According to r2SCAN meta-GGA, Nb3Mo2Rh (space group P4/mmm) has a modulus of elasticity in shear of 68.8 GPa, a Young modulus of 187 GPa, a Poisson's ratio σ of 0.36, a density of 9.63 g/cm³, a bulk modulus (K) of 226 GPa and an elastic anisotropy index Aᵁ of 1.2.

According to r2SCAN meta-GGA, rhombohedral SrGa2As2O7 (space group R32, No. 155) has a modulus of elasticity in shear of 21.8 GPa, a Young modulus of 59.2 GPa, a Poisson's ratio σ of 0.36, a density of 4.18 g/cm³, a bulk modulus (K) of 66.1 GPa and an elastic anisotropy index Aᵁ of 2.0.